Simulation summary

Crystal; Space group; Functional; Plasma frequency [eV]; Rms Fermi velocity [×10⁵ m/s]; Resistivity times mean free path [×10⁻¹⁶ Ω m²]; Lowest plasma frequency [eV]; Highest plasma frequency [eV]; Resistivity times mean free path along best axis [×10⁻¹⁶ Ω m²]
Mn5As4 (manganese arsenide); No. 87; DFT (r2SCAN); 2.46; 2.86; 26.5; 1.67; 3.55; 13.8